Calculated properties

Formula & Symmetry & Method & Remark & Formation enthalpy [eV per atom] \\
\hline
yttrium scandium aluminum nitride Y4Sc3AlN8 & P2/m, #10 & AM05 & doubtful: it includes the strain energy of another functional's geometry & -1.88 \\
Gd5Co6In11 & Cmmm & PBE+U & - & -0.27 \\
Sn2Pb2S3Se & Pm, #6 & DFT (LDA) & doubtful: it includes the strain energy of another functional's geometry & -0.54 \\
HfZrC2 & Fd-3m & LAK & doubtful: it includes the strain energy of another functional's geometry & -1.00 \\